Q: What does r2SCAN give for AgMgVO4 (I-4)?
A: The no is 1.820 and the refractive index for polarisation parallel to the c-axis is 1.905.

Task: estimate the r2SCAN result for Al2CaSiO6 (Cc, #9).
Answer: refractive index n for polarisation along θ = 69° from z, φ = 180° from x 1.715, refractive index for polarisation parallel to the b-axis 1.728 and refractive index n for polarisation along θ = 21° from z, φ = 0° from x 1.748
In the lab, Al2CaSiO6 (clinopyroxene, C2/c) shows a refractive index of 1.71 (at 589 nm, least principal value).

Q: What does r2SCAN give for CuNd3SiS7 (P63, #173)?
A: The no is 2.628 and the refractive index for polarisation parallel to the c-axis is 2.557.

Task: estimate the r2SCAN result for Rb2Se3 (Cmc21, #36).
Answer: refractive index for light polarized along the a axis 2.575, refractive index for polarisation parallel to the b-axis 1.867 and refractive index for polarisation parallel to the c-axis 2.265

Task: estimate the r²SCAN and r²SCAN+rVV10 result for ZrAg2Cs2Te4 (C222, #21).
Answer: refractive index for light polarized along the a axis 2.446, refractive index for polarisation parallel to the b-axis 2.286 and refractive index for polarisation parallel to the c-axis 2.421

Task: estimate the r2SCAN result for TlSmP2Se6 (P21).
Answer: refractive index for polarisation parallel to the b-axis 2.711, refractive index n for polarisation along θ = 59° from z, φ = 180° from x 2.723 and refractive index n for polarisation along θ = 31° from z, φ = 0° from x 2.762

Task: estimate the r2SCAN result for WO3 (P63cm, #185).
Answer: no 2.197 and refractive index for polarisation parallel to the c-axis 2.137
As measured, WO3 (P21/c) has a refractive index of 2.5 (single crystal, 298 K, mean of principal indices, modified Chaulnes method).

Q: What does r2SCAN give for HgAgPS4 (Pc, #7)?
A: The refractive index for polarisation parallel to the b-axis is 2.520, the refractive index n for polarisation along θ = 14° from z, φ = 0° from x is 2.585 and the refractive index n for polarisation along θ = 76° from z, φ = 180° from x is 2.602.